| Crystal | Space group | Case | Method | Remark | d_min(Al–N) at peak stress (neighbor pairs of the unstrained lattice) [Å] | Length of the longest original Al–N bond at the stress maximum [Å] | d_min(Al–Te) at peak stress (neighbor pairs of the unstrained lattice) [Å] | Length of the longest original Al–Te bond at the stress maximum [Å] |
|---|---|---|---|---|---|---|---|---|
| aluminum nitride (AlN) | P6_3mc | ordered substitutional alloy with Te occupying 1/8 of the N sites, WZ structure, P3m1 Al8N7Te cell, charge state q = 0, tension ∥ [0001], other σij = 0 | DFT (r2SCAN) | the structure may change to another form before the highest stress | 1.9 | 4.30 | 2.46 | 2.79 |